First-principles data

With DFT (r2SCAN), we obtain for the (110) surface of Hf2MoPd (P4/mmm) (9.3 Å film) a density of states within about 0.2 eV of the Fermi level of 0.976 states/eV per atom.

Calculations on Al2 Ga2 P3 Sb1 (P3m1) with DFT-PBEsol yield a formation energy of -0.3 eV/atom.